Task: estimate the DFT-r2SCAN result for Pd2SrZn2 (I4/mmm, No. 139).
Answer: magnetic moment per atom 0.00 Bohr magnetons per atom

Q: What does HSE06+D3 give for In2Te3 (indium(III) telluride) (P-3m1, No. 164)?
A: The magnetic moment per atom is 0.00 Bohr magnetons per atom.

Q: What does r2SCAN+rVV10 give for Bi2Ca2O5 (P-1, No. 2)?
A: The magnetic moment per atom is 0.00 Bohr magnetons per atom.

Q: What does DFT-r2SCAN give for YScO3 (yttrium scandate) (P6_3cm, No. 185)?
A: The magnetic moment per atom is 0.00 Bohr magnetons per atom.

Task: estimate the r2SCAN+rVV10 result for HfOZr2 (Pnna, No. 52).
Answer: magnetic moment per atom 0.00 Bohr magnetons per atom

Task: estimate the DFT-r2SCAN result for RhSiTa (Pnma, No. 62).
Answer: magnetic moment per atom 0.00 Bohr magnetons per atom

Task: estimate the DFT-r2SCAN result for B4Zr3 (Immm, No. 71) (remark: the magnetic order is undecided).
Answer: magnetic moment per atom 0.03 Bohr magnetons per atom

Task: estimate the r2SCAN+rVV10 result for IrNa2Sr6 (Fm-3m, No. 225) (remark: the magnetic order is undecided).
Answer: magnetic moment per atom 0.04 Bohr magnetons per atom